First-principles data

Within r2SCAN+rVV10, the band of the Mo-N stretch of N bonded to two C and Mo (3 modes per cell) at the reacting site after the step O-H* + Mo(NMe2)4 → O-Mo(NMe2)3* + HNMe2 on (101)-oriented alpha-cristobalite SiO2 with 4.9 Q3 Si-OH surface sites per nm² (computational cell 1.6 nm² in area) (remark: such values missed their lab check in r2SCAN+rVV10; the product may have lower forms; less sure, as it couples to atoms that were held) is found to have a lower end of the band's harmonic frequency range of 537 cm⁻¹, a harmonic frequency ω of the band's highest-frequency mode of 585 cm⁻¹, a harmonic vibrational frequency for an electric field normal to the surface of 558 cm⁻¹ and a harmonic wavenumber for an electric field parallel to the surface of 547 cm⁻¹.